According to EAM (force field), the (001) surface plane of Pd4Ag [No. 71] (13.8 Å thick layer) has an E_surf of 1.90 J/m².
According to MACE-MPA-0 (machine-learned potential), Zn substituting for In in InAl3PAs3 [Pmm2] (1 in 4) has a substitutional energy of 0.10 eV.
At the HSE03 level, a (101) thin film of Mn3N2 (approximately 11 Å thick, with Co on the outermost Mn sites) shows a calculated VBM–CBM gap of 0.00 eV.
According to DFT (LDA), a neutral Se monovacancy (VSe) (site 4 of 4) in TaPt3S4Se4 [No. 156] (calculated in a cell of 36 atoms) has a N(E) within ~0.4 eV of E_F of 0.307 states/eV per atom.
According to DFT-PBEsol, LaY2Fe9 [R-3m] has a calculated VBM–CBM gap of 0.00 eV.
At the DFT-r2SCAN level, a neutral H interstitial defect (H_i) in PtPdNi4 [No. 216] (relative to the pure elements, supercell of 24 atoms) shows a formation enthalpy of 0.25 eV.
At the DFT-r2SCAN level, ZrCoSi3 [No. 65] shows a lattice parameter a of 3.835 Å, a unit-cell parameter b of 20.44 Å, a lattice constant c of 3.788 Å, a crystallographic density D_x of 5.243 g/cm3, a ⟨d_NN⟩ of 2.311 Å and a min. internuclear distance of 2.146 Å.
At the MACE-MPA-0 (machine-learned potential) level, a Lu dopant on a Ba site (LuBa) (7-fold site) in orthorhombic Ba2SiO4 [No. 62] (substitution level 1/8) shows a substitutional energy of -0.56 eV.